Mo(PF3)4 adsorbed on the Si-terminated (112) surface of tetragonal MoSi2
functional: rev-vdW-DF2
remark: the surface itself rearranges
shortest bond from adsorbate Mo to surface Si: 2.75 Å
shortest bond from adsorbate Mo to surface Mo: 3.10 Å
longest Mo-P bond length within the adsorbate: 2.41 Å
longest F-P bond length within the adsorbate: 1.59 Å